crystal	symmetry	method	E_f [eV atom⁻¹]
YNb3O6	P-62m	r²SCAN	-2.99
AgRhF4	No. 10	r²SCAN	-1.56
LiBaSb	P63/mmc	r²SCAN	-1.15
K2Dy3O(BO3)3	No. 8	GGA-PBEsol	-2.88
antiperovskite Sc3SnC	-	r2SCAN+rVV10	-0.93
RhPtBe2	No. 225	r²SCAN	-0.80
HgZnAsO4	No. 2	r2SCAN+rVV10	-1.25
Li2YRh2	No. 139	r²SCAN	-0.24